Computed values

Crystal & System & Functional & Remark & Result \\
\hline
TS for H penetration into the Ni/Si-terminated NiSi(010) surface & axes b < a < c, 1.7 H atoms/nm², between its most stable site on the surface and that up to 2.15 Å deep & rev-vdW-DF2 & - & largest displacement of a host atom 0.42 Å; strain energy of the host lattice 0.32 eV \\
transition-state structure for N diffusing into TaSi$_{2}$(10$\bar{1}$2) (Si termination) & 1.0 N/nm², most stable surface site ↔ most stable subsurface site within the top 2.15 Å & rev-vdW-DF2 & - & largest displacement of a host atom 0.92 Å; strain energy of the host lattice 1.06 eV \\
the transition state for diffusion of H into the Mo(110) surface & the most weakly bound atom of an adsorbed layer of 14.3 H atoms/nm² (8 per cell), with the others left on the surface, between its most stable site up to 2.15 Å deep and that 2.15 to 4.3 Å deep & rev-vdW-DF2 & - & largest displacement of a host atom (in the cell, from all its H atoms together) 0.13 Å; strain energy of the host lattice (in the cell, from all its H atoms together) 0.48 eV \\
the transition state for diffusion of S into the Al-terminated RuAl(100) surface & 1.4 S atoms/nm², between its most stable site on the surface and that up to 2.15 Å deep & rev-vdW-DF2 & the saddle leads to a state with a displaced host atom & largest displacement of a host atom 2.56 Å; strain energy of the host lattice 4.63 eV \\
subsurface interstitial O under the ferromagnetic Co(0001) surface & O: 2.1 at./nm², strongest-binding site ≤ 2.15 Å deep & rev-vdW-DF2 & - & largest displacement of a host atom 0.28 Å; strain energy of the host lattice 1.15 eV \\
interstitial H atom beneath the Al$_{3}$Ti(110) surface with Al termination & 1.4 H atoms/nm², lowest-energy site 2.15–4.3 Å below the surface & rev-vdW-DF2 & - & largest displacement of a host atom 0.11 Å; strain energy of the host lattice 0.11 eV \\
interstitial O atom beneath the tetragonal MoSi$_{2}$(112) surface with Si termination & adsorbate density 4.8 O nm⁻² (4/cell), lowest-energy position of the weakest-bound atom for depths from 2.15 to 4.3 Å, remaining adsorbates on the surface & rev-vdW-DF2 & a host atom moved far off its site & largest displacement of a host atom (in the cell, from all its O atoms together) 1.37 Å; strain energy of the host lattice (in the cell, from all its O atoms together) 3.30 eV \\
transition state of boron in-diffusion at the (110) surface of tantalum & 1.6 B/nm², most stable surface site ↔ most stable subsurface site within the top 2.15 Å & rev-vdW-DF2 & - & largest displacement of a host atom 0.43 Å; strain energy of the host lattice 1.20 eV \\
atomic O adsorbate on the Rh(100) slab & 10.4 O/nm² adlayer (6 per cell), weakest-bound atom in its most stable position, in the presence of the other adatoms & rev-vdW-DF2 & the layer reconstructs the surface, and other reconstructions may be lower & largest displacement of a host atom (in the cell, from all its O atoms together) 1.41 Å; strain energy of the host lattice (in the cell, from all its O atoms together) 1.71 eV \\
transition state for diffusion of B into the Ru/Si-terminated CsCl-type RuSi(110) surface & 1.4 B/nm², most stable surface site ↔ most stable subsurface site within the top 2.15 Å & rev-vdW-DF2 & - & largest displacement of a host atom 1.20 Å; strain energy of the host lattice 1.61 eV \\
subsurface C interstitial in Nb(110) & C: 1.6 at./nm², strongest-binding site ≤ 2.15 Å deep & rev-vdW-DF2 & - & largest displacement of a host atom 0.65 Å; strain energy of the host lattice 1.02 eV \\
interstitial H in the subsurface of Al/Ir-terminated IrAl(110) & H adlayer at 9.8 at./nm² (5 at./cell), most weakly held atom buried at its energetically preferred site no more than 2.15 Å down, rest of the layer still on the surface & rev-vdW-DF2 & - & largest displacement of a host atom (in the cell, from all its H atoms together) 0.25 Å; strain energy of the host lattice (in the cell, from all its H atoms together) 0.44 eV \\
atomic H on the Al-terminated Al3Ta(110) surface & the most weakly bound atom of an adsorbed layer of 10.0 H atoms/nm² (7 per cell), with the others left on the surface, most stable site & rev-vdW-DF2 & - & largest displacement of a host atom (in the cell, from all its H atoms together) 0.19 Å; strain energy of the host lattice (in the cell, from all its H atoms together) 0.36 eV \\
transition state for diffusion of H into the Si-terminated tetragonal WSi2(112) surface & weakest-bound H_ads of 8 per cell (9.7 atoms nm⁻²), between its minimum-energy sites on the surface and in the first 2.15 Å below, coadsorbates staying on the surface & rev-vdW-DF2 & - & largest displacement of a host atom (in the cell, from all its H atoms together) 0.44 Å; strain energy of the host lattice (in the cell, from all its H atoms together) 0.91 eV \\
subsurface interstitial H in stepped Ru(10$\bar{1}$5) & H: 1.0 at./nm², strongest-binding site ≤ 2.15 Å deep & rev-vdW-DF2 & - & largest displacement of a host atom 0.09 Å; strain energy of the host lattice 0.13 eV \\
transition-state structure for H diffusing into IrSi(011) (Si termination) & axes b < a < c, 1.3 H atoms/nm², between its most stable site on the surface and that up to 2.15 Å deep & rev-vdW-DF2 & - & largest displacement of a host atom 0.63 Å; strain energy of the host lattice 0.72 eV \\
atomic O on the Al(111) surface & 2.0 O atoms/nm², most stable site & rev-vdW-DF2 & - & largest displacement of a host atom 0.08 Å; strain energy of the host lattice 0.05 eV \\
the transition state for diffusion of P into the Ni-terminated δ-Ni2Si(100) surface & axes b < a < c, 1.9 P atoms/nm², between its most stable site on the surface and that up to 2.15 Å deep & rev-vdW-DF2 & the saddle leads to a state with a displaced host atom & largest displacement of a host atom 1.78 Å; strain energy of the host lattice 2.20 eV \\
atomic O adsorbate on the Cu(111) slab & 15.8 O/nm² adlayer (8 per cell), weakest-bound atom in its most stable position, in the presence of the other adatoms & rev-vdW-DF2 & magnetic, but relaxed without spin; metastable, as a structure with a displaced host atom lies over 1 eV lower & largest displacement of a host atom (in the cell, from all its O atoms together) 0.12 Å; strain energy of the host lattice (in the cell, from all its O atoms together) 0.17 eV \\
transition state of hydrogen in-diffusion at the (111) surface of platinum & the most weakly bound atom of an adsorbed layer of 14.8 H atoms/nm² (7 per cell), with the others left on the surface, between its most stable site up to 2.15 Å deep and that 2.15 to 4.3 Å deep & rev-vdW-DF2 & - & largest displacement of a host atom (in the cell, from all its H atoms together) 0.17 Å; strain energy of the host lattice (in the cell, from all its H atoms together) 0.45 eV \\
interstitial H in the subsurface of Co/Si-terminated CoSi$_{2}$(110) & H: 1.2 at./nm², strongest-binding site ≤ 2.15 Å deep & rev-vdW-DF2 & - & largest displacement of a host atom 0.25 Å; strain energy of the host lattice 0.25 eV \\
H adsorbed on Al/Sc-terminated Al$_{3}$Sc(111) & 10.3 H/nm² adlayer (9 per cell), weakest-bound atom in its most stable position, in the presence of the other adatoms & rev-vdW-DF2 & - & largest displacement of a host atom (in the cell, from all its H atoms together) 0.19 Å; strain energy of the host lattice (in the cell, from all its H atoms together) 0.40 eV \\
TS for C penetration into the Al/Ni-terminated NiAl(110) surface & 1.4 C/nm², most stable subsurface site at depth ≤ 2.15 Å ↔ most stable site at depth 2.15–4.3 Å & rev-vdW-DF2 & a whole plane shifted sideways, so it may depend on the slab's size & largest displacement of a host atom 0.49 Å; strain energy of the host lattice 1.40 eV \\
atomic F on the W(110) surface & the most weakly bound atom of an adsorbed layer of 5.3 F atoms/nm² (3 per cell), with the others left on the surface, most stable site & rev-vdW-DF2 & - & largest displacement of a host atom (in the cell, from all its F atoms together) 0.11 Å; strain energy of the host lattice (in the cell, from all its F atoms together) 0.40 eV \\
transition state for diffusion of H into the Al-terminated θ-CuAl2(001) surface & the most weakly bound atom of an adsorbed layer of 9.6 H atoms/nm² (7 per cell), with the others left on the surface, between its most stable site up to 2.15 Å deep and that 2.15 to 5 Å deep & rev-vdW-DF2 & the saddle leads to a state with another adatom moved & largest displacement of a host atom (in the cell, from all its H atoms together) 0.94 Å; strain energy of the host lattice (in the cell, from all its H atoms together) 1.21 eV \\
transition-state structure for H diffusing into NiSi$_{2}$(111) (Si termination) & 2.0 H/nm², most stable surface site ↔ most stable subsurface site within the top 2.58 Å & rev-vdW-DF2 & - & largest displacement of a host atom 0.13 Å; strain energy of the host lattice 0.14 eV \\
subsurface C interstitial in Pd(111) & C: 1.7 at./nm², strongest-binding site ≤ 2.15 Å deep & rev-vdW-DF2 & - & largest displacement of a host atom 0.19 Å; strain energy of the host lattice 0.24 eV \\
subsurface hydrogen occupying an interstitial position in Si-terminated C54-type TiSi$_{2}$(111) & axes a < b < c, the most weakly bound atom of an adsorbed layer of 10.3 H atoms/nm² (7 per cell), with the others left on the surface, most stable site up to 2.15 Å deep & rev-vdW-DF2 & the clean surface is partly reconstructed; the layer reconstructs the surface, and other reconstructions may be lower & largest displacement of a host atom (in the cell, from all its H atoms together) 1.15 Å; strain energy of the host lattice (in the cell, from all its H atoms together) 1.45 eV \\
the transition state for diffusion of C into the Ir(111) surface & 1.7 C atoms/nm², between its most stable site on the surface and that up to 2.15 Å deep & rev-vdW-DF2 & - & largest displacement of a host atom 1.06 Å; strain energy of the host lattice 2.35 eV \\
adsorbed O atom on NbSi$_{2}$(10$\bar{1}$2) with Si termination & 4.9 O/nm² adlayer (5 per cell), weakest-bound atom in its most stable position, in the presence of the other adatoms & rev-vdW-DF2 & - & largest displacement of a host atom (in the cell, from all its O atoms together) 0.99 Å; strain energy of the host lattice (in the cell, from all its O atoms together) 2.24 eV \\
transition state for diffusion of F into the Al-terminated γ-TiAl(110) surface & indices of the four-atom cell, 1.5 F atoms/nm², between its most stable site on the surface and that up to 2.15 Å deep & rev-vdW-DF2 & - & largest displacement of a host atom 0.66 Å; strain energy of the host lattice 1.38 eV \\